Calculated properties

1. bare Mo(110), reaction MoO2Cl2 → MoO2Cl* + Cl* at a full inhibitor layer of benzotriazole (bound by benzotriazole → C6H5N3*; 2.0 per nm²), 1.54 nm² cell, gas at 10 Pa: transition-state theory on optB88-vdW//r²SCAN+rVV10 (remark: not checked against measurements; the inhibitors move aside, over an unknown barrier; with estimated vibrations) log10 of the forward rate per site in s⁻¹ at 400 °C, ignoring the reverse reaction 4.2
2. amorphous InGaZnO4 of low density (5.53 g/cm³), O atom (bonded to 1 In, 1 Ga and 1 Zn; 2.05 Å from the defect) at interstitial H (charge +1; as a hydroxyl; nearest metals Ga at 2.4 Å, In at 2.7 Å, Ga at 2.8 Å, Zn at 2.9 Å and In at 3.5 Å): r2SCAN (remark: such values missed their lab check; a learned potential made the glass; the sign means little, as η is near 1) NQCC C_Q for ¹⁷O -4.00 MHz, electric field gradient asymmetry parameter 0.99
3. amorphous Si<sub>3</sub>N<sub>4</sub> with NH<sub>2</sub> and NH (rearranged configuration), one impact of a neutral 15 eV Ar atom, incident along the normal, aimed at a point 0.1 Å from the highest Si atom, on a line that passes 0.60 Å from H 0.7 Å above the top and 0.66 Å from N at the top, slab at 0 K, depths below the host's highest atom, negative above it: r²SCAN molecular dynamics (remark: one trajectory, not a mean; a learned potential made the glass) depth coordinate of the projectile at time 51.3 fs -0.59 angstrom, depth coordinate of the projectile at time 76 fs -0.15 angstrom, depth coordinate of the projectile at time 111.7 fs -0.51 angstrom, depth coordinate of the projectile at time 134.9 fs -1.03 angstrom, depth coordinate of the projectile at time 170.3 fs -2.05 angstrom, depth coordinate of the projectile at time 186.9 fs -2.54 angstrom
4. hydrogen-terminated silicon (111) with one Si-H bond per top-layer atom, etch step (*Si)SiH2F + H2O(g) → *SiH + SiH2F(OH)(g) (H2O breaking the last Si-Si back bond), periodic slab with a lateral area of 1.15 nm²: HSE06-D3(BJ)//r²SCAN+rVV10 (remark: its k-points omit Γ, so the gap may be too wide) calculated thin-slab energy gap before the reaction step, taking surface states into account 1.85 eV, energy of the highest occupied state of the initial slab, referenced to vacuum -5.43 eV, energy of the lowest unoccupied state of the initial slab, referenced to vacuum -3.57 eV, calculated thin-slab bandgap (transition state, surface states included) 1.85 eV, calculated E<sub>g</sub> (thin slab with surface states, after the step, any gaseous product desorbed) 1.85 eV, E<sub>HOMO</sub> of the reacted slab (E<sub>vac</sub> = 0, any gas product removed) -5.29 eV